Calculated properties

| Compound | Symmetry | Case | Functional | Remark | Result | measured |
|---|---|---|---|---|---|---|
| galena (PbS) | - | - | PBE | - | formation energy -0.54 eV per atom | formation enthalpy = -100 kJ/mol (298 K) |
| ZrWSi₂ | Pmmm | - | PET-OMAD-S (machine-learned potential) | - | volume 15.8 Å³ per atom | - |
| BaLi2S2 | P-3m1 | - | LDA | - | formation energy -1.86 eV per atom | - |
| ordered Sc₀.₂₅Ga₀.₇₅N | Pm3̄m | - | GFN1-xTB (tight binding) | - | lowest optical phonon at the zone centre (negative if imaginary) 104.5 cm⁻¹ | - |
| Pd | Fm3̄m | - | PBEsol | - | bulk modulus 208 GPa | bulk modulus = 193 GPa (compressibility) |
| CsCl-type TiAu | - | - | r2SCAN | - | density of states within about 0.2 eV of the Fermi level 1.735 states/eV per atom; mean Fermi velocity 2.628 10⁵ m/s | - |
| ordered Ge₀.₅Si₀.₅O₂ | P2/c | biaxial ε_∥ = -1%, (001) plane | PBE | - | lattice constant a 4.210 Å; lattice constant b 5.196 Å; lattice constant c 4.702 Å; density 5.321 g/cm³; mean distance to the nearest neighbour 1.799 Å; shortest distance from Ge to its first shell of neighbours 1.886 Å | - |
| zinc-blende CuO | - | - | r2SCAN | - | bulk modulus 159 GPa | - |
| ordered Zr₀.₅Ti₀.₅O₂ | C2/m | biaxial ε_∥ = -1.5%, (001) plane | PBE | doubtful | hole mass (harmonic mean over directions) 2.181 m_e | - |
| TaNi | Pm-3m | on the lattice of TaRu | r2SCAN | doubtful | shear modulus (Hill average) 26.90 GPa; Young's modulus (Hill average) 76.00 GPa; elastic constant C11 171.2 GPa; elastic constant C12 131.9 GPa; elastic constant C44 33.19 GPa; Poisson's ratio (Hill average) 0.413 | - |
| LuB₃O₆ | C2 | - | HSE06 | - | computed smallest direct gap 6.926 eV | - |
| Ga₂AlSbAs₂ | Cm | - | MS2 | - | electron effective mass 0.07 electron masses | - |